HSE06 on r2SCAN geometries gives an O atom (bonded to 1 In and 2 Ga; 3.48 Å from the defect) at an O vacancy (charge +2; the missing O was bonded to 2 Ga and 1 Zn; nearest metals Ga at 2.0 Å, Ga at 2.3 Å, Ga at 2.6 Å, Zn at 2.7 Å and In at 3.4 Å) in amorphous phase of In-Ga-Zn-O with 1:4:1 cation stoichiometry (remark: such values missed their lab check; a learned potential made the glass; includes a lasting rearrangement of the glass) a ¹⁷O QCC (C_Q) of 5.70 MHz.
r2SCAN-D4/SMD//B3LYP-D4 gives Y silicate Y-O scission by H<sub>2</sub>O<sub>2</sub>(aq) (cluster model Y(OH)<sub>2</sub>(H<sub>2</sub>O)-OSi(OH)<sub>3</sub>, no O-O scission) (plus 3 explicit H2O, etchant conc. 1 M, route beginning with attachment of the incoming group to the metal) (remark: this method missed its lab check; the change with temperature is unreliable; the metal has fewer neighbors than in many solids, so may react far more easily than its film; the metal may hold too few waters; ωB97M-V's barriers on metals are below measured ones; forms with a further bridge, which can be much lower, were left out) a log10 of the per-bond transition state theory rate in s⁻¹ at 80 °C in 1 M etchant of 8.2.
PBEsol on HSE06 geometries gives Co<sub>Ti</sub> in anatase TiO<sub>2</sub> (I4<sub>1</sub>/amd) (charge +2, spin 3/2, about C1 symmetry, nucleus: Ti with 6 O at 1.86 to 2.32 Å, 3.13 Å from the atom with the most spin) (remark: a lower, rearranged state exists; another electronic state than HSE06's) a local spin population from Voronoi analysis of -0.012 electrons.
GGA-PBEsol predicts that the band of the bend of SiH bonded to three Si (2 modes per cell) beside the reacting site before the step SiH2Cl2(g) → SiH2Cl* + Cl* (at two neighbouring top atoms (bare Si and bare Si)) on otherwise H-covered Si(111) (1.2 nm² cell) has a mean harmonic wavenumber weighted by IR intensity of 591 cm-1.
PBEsol on HSE06 geometries gives a vanadium dopant on a Hf site in monoclinic HfO<sub>2</sub> (P2<sub>1</sub>/c) (charge +2, spin 1/2, about C1 symmetry, nucleus: O with 1 V at 1.73 Å and 2 Hf at 2.25 to 2.44 Å, 2.58 Å from the atom with the most spin) (remark: a lower, rearranged state exists) an isotropic hyperfine parameter a for ¹⁷O of -3.23 MHz, an anisotropic ¹⁷O hyperfine coupling constant b (A∥ = a + 2b) of -4.41 MHz, a nuclear quadrupole coupling constant of ¹⁷O of -1.24 MHz and a local spin population from Voronoi analysis of 0.026 electrons.
LAK on r2SCAN geometries gives heavily Al-doped Si<sub>3</sub>Ge (P-4m2) with 0.521% substitution on the Si sublattice (1.9×10²⁰ cm⁻³) (ordered alloy, charge-neutral dopants repeated periodically, Si_2Ge_2-coordinated site, cell at the pristine-host r2SCAN lattice, site symmetry mm2 (C2v), spin-orbit omitted) (remark: not checked against measurements; another form is close in energy, and other methods may prefer it) an energy shift upon doping of the lowest component of the split valence band maximum of -0.233 eV, a spectral weight of the lowest VBM-derived level of 8 %, a doping-induced shift of the second-lowest sublevel of the split valence band edge of 0.049 eV and a spectral weight of the second-lowest sublevel of the split valence band edge of 91 %.
RPBE//r2SCAN+rVV10 gives the reaction Ga(OH)3* → Ga vacancy + Ga(OH)3(g) at a top Ga atom (originally bonded to 5 F) on 5-fold site on the GaF<sub>3</sub>(01-12) surface (lateral cell area of 2.01 nm²) (remark: not checked against measurements) an energy cost of releasing the etch product from the surface into the gas phase of 2.82 eV.
PBE0-D3(BJ) on r2SCAN+rVV10 geometries predicts that the reaction Si-O + NH3 → Si-NH2 + H-O of one molecule with one Si-O bond in a-CaMgSi<sub>2</sub>O<sub>6</sub> (single reaction site chosen for low E<sub>product</sub>, 1.65 Å bond, first shell of attacked Si: 4 O, of leaving O: 1 Si and 2 Mg, θ at O = 113° and 125° relative to the bond) (remark: not checked against measurements; a learned potential made the glass; other bonds change too; the search is unsure in glasses with a metal) has a ΔE(free molecule + empty glass → pre-reaction complex) of -0.14 eV.